Computed values

## Ti3Sn (Pm-3m), Bi substituting for Sn, 1 in 8
DFT-HSE06 results
density of states within about 0.4 eV of the Fermi energy: 0.911 states/eV per atom

## CrCo5Ga4(110) (P4/mmm), 8.0 Å film
DFT-r2SCAN results
density of states within about 0.2 eV of the Fermi energy: 0.507 states/eV per atom
spin polarization ratio near the Fermi energy: 8.52 %
largest local magnetic moment (spin contribution): 2.453 Bohr magnetons

## CdHgTe2, (001) film, about 12 Å thick (on the ordered crystal's own axes)
optB86b-vdW results
ionization potential: 4.9 eV

## YPd6Zn5, thin film exposing the (010) face, about 12 Å thick ({110} on the underlying tetragonal axes)
DFT-r2SCAN results
WF: 4.4 eV

## BaAu2GaGe(100) (P4/nmm), 4.6 Å film
DFT-PBEsol results
remark: doubtful
density of states within about 0.2 eV of the Fermi energy: 0.504 states/eV per atom

## VRuCoSi3 (R3m), Cu_Ru center, 1 in 4
DFT-PBEsol results
density of states within about 0.4 eV of the Fermi energy: 0.593 states/eV per atom

## TaCoAl2(110) (P4/mmm), 8.0 Å film
DFT-HSE06 results
calculated band gap E_g: 0.0 eV

## Sc2WBiO8 (Cmmm)
r²SCAN+rVV10 results
mean atomic volume: 12 Å^3/atom

## CdHgZn2Te2Se2 (Pm)
Stillinger-Weber (force field) results
transverse sound velocity v_t of the polycrystalline aggregate: 1.945 km/s
elastic Debye temperature θ_D: 213.5 K

## Au4Cu (I4/mmm)
r²SCAN+SOC results
remark: doubtful: it includes the strain energy of another functional's geometry
E_f: 0.0 eV/atom

## SrMg2WN4 (Pmn21), V_N (q = 0) center (3-fold site), 32-atom cell
r²SCAN0 results
remark: doubtful: a label or description may not fit the structure that was computed
calculated maximum gap around the Fermi energy: 2.114 eV
calculated HOMO-LUMO energy gap ΔE_HL: 2.114 eV

## NaBa2Ni3O6 (Fmmm)
DFT-r2SCAN results
largest local magnetic moment (spin contribution): 0.382 Bohr magnetons

## TaWCN(11-20) (P-6m2), 7.3 Å film
PET-OMAD-S (machine-learned potential) results
γ_surf: 3.2 J/m^2

## Ag2GaS3(010) (Cc), 17.9 Å film
HISS results
density of states within about 0.2 eV of the Fermi energy: 0.471 states/eV per atom

## ordered K0.2Na0.8I (I4/mmm)
PET-MAD-S 1.6+D3(BJ) (machine-learned potential) results
mean atomic volume: 34 Å^3/atom

## Hf5NbRu6(001) (Immm), 20.3 Å film
DFT-r2SCAN results
density of states within about 0.2 eV of the Fermi energy: 0.426 states/eV per atom